| formula | space group | case | method | remark | result |
|---|---|---|---|---|---|
| Ca2CuTeO6 | P-1, triclinic | - | r2SCAN+U | - | largest local moment 0.72 μB; μ_0M_s 0.00 T; energy gain of the FM state over the most stable alternative spin configuration -3 meV per magnetic atom |
| Sr<sub>2</sub>LaAlGe<sub>2</sub>O<sub>9</sub> | Cmcm | - | r2SCAN meta-GGA | - | total magnetic moment per atom 0.00 μB/atom |
| Cs<sub>4</sub>Pd | Cmcm | - | r2SCAN+rVV10 | the magnetic order is undecided | total magnetic moment per atom 0.07 μB/atom |
| CsYZnS<sub>3</sub> | Cmcm | - | DFT (PBEsol) | - | calculated band gap 2.51 eV |
| Cs<sub>2</sub>PbGe | I4<sub>1</sub>cd | - | r2SCAN+rVV10 | - | density 5.35 g/cm3; energy relative to the most stable decomposition products 41 meV atom⁻¹; E<sub>coh</sub> 2.51 eV per atom |
| CuBe<sub>2</sub>AlTe<sub>4</sub> | I-42m | (102) slab | r2SCAN+rVV10 | - | γ<sub>surf</sub> 0.55 J m⁻² |
| Sr<sub>8</sub>Mn<sub>7</sub>O<sub>22</sub> | Cmce | - | r2SCAN+U | - | largest local moment 2.54 μB; μ_0M_s 0.00 T; energy gain of the FM state over the most stable alternative spin configuration -62 meV per magnetic atom |
| MnScGaS4 | Pnma | - | time-dependent r2SCAN | - | main peak position of the TDDFT energy-loss function 19.3 eV |
| Cs<sub>7</sub>LiPb<sub>8</sub> | Pa-3 | - | HSE06 hybrid DFT | - | calculated minimum direct band gap 1.31 eV; calculated fundamental gap including spin–orbit effects 1.03 eV |
| RuVO<sub>4</sub> | Pc | - | r2SCAN meta-GGA | - | ΔE<sub>f</sub> -1.93 eV per atom |
| Si<sub>11</sub>As<sub>4</sub> | F-43m | - | r2SCAN meta-GGA | - | density 3.22 g/cm3; E<sub>coh</sub> 4.21 eV per atom |
| GaAlSb2 | P-4m2 | - | r2SCAN+rVV10 | - | K<sub>0</sub> 57 GPa |
| Cs2Ag2MgHgTe4 | P42/mcm | temperature: 300 | Boltzmann equation in PET-MAD, on a structure that the potential relaxed and DFT didn't | - | mean frequency-normalised phonon linewidth at 300 K from MLIP-based Boltzmann transport 13.99 % |
| Ag2TeS | Cmc21 | - | r2SCAN+rVV10 | - | shear modulus 9 GPa; Young modulus 25 GPa |
| TmAgGeTe3 | P3m1 | carriers: holes | PBEsol, with HSE06's band energies | - | hole mobility μ<sub>h</sub> along the most favorable axis, calculated with full matrix elements 86 cm²/Vs; ab-plane hole mobility μ<sub>h</sub> for tetragonal, trigonal or hexagonal symmetry 86 cm²/Vs; hole mobility parallel to the c axis of a uniaxial crystal 58 cm²/Vs; product of the hole mobility and the 3/2 power of the relative DOS effective mass 150 cm²/Vs; momentum scattering time of holes 15 fs; magnitude of the Seebeck coefficient at a hole concentration of 10¹⁸ cm⁻³ in that model 510 μV K⁻¹ |
| Ba<sub>2</sub>La<sub>2</sub>Nd<sub>2</sub>Mg<sub>3</sub>HfTa<sub>2</sub>O<sub>18</sub> | P2<sub>1</sub>/c | - | r2SCAN meta-GGA | - | density 7.39 g/cm3; energy relative to the most stable decomposition products 24 meV atom⁻¹ |
| OsPtAl<sub>2</sub> | P4/mmm | - | r2SCAN meta-GGA | - | ΔE<sub>f</sub> -0.85 eV per atom |
| ScMnPd<sub>2</sub> | P4/mmm | - | DFT (PBEsol) | - | ρ<sub>el</sub>-ph (T = 300 K, lowest-resistivity direction) 7.39 μΩ·cm; unsigned mean current spin polarisation with phonon scattering alone 0.00 %; largest phonon-limited transport spin polarisation along any direction 0.00 % |
| TiNbO3N | P21 | - | r2SCAN meta-GGA | - | shear modulus 114 GPa; Young modulus 294 GPa |
| GaGeSe | P6<sub>3</sub>mc | - | HSE06 with spin-orbit coupling | - | HSE06 band gap reduction due to spin-orbit coupling 0.10 eV |
| manganese antimony nitride | P-4m2 | - | r2SCAN meta-GGA | - | shear modulus 48 GPa; Young modulus 121 GPa |
| BiSbS<sub>3</sub> | C2/m | - | HSE06 with spin-orbit coupling where it matters | - | electron effective mass m* 0.38 m_0 |
| Cs3TaTe2S2 | Pnma | - | HSE06 hybrid DFT | - | calculated minimum direct band gap 2.81 eV |
| Cr<sub>5</sub>O<sub>12</sub> | R-3 | - | r2SCAN+U | - | volume per atom 14.6 Å³ per atom |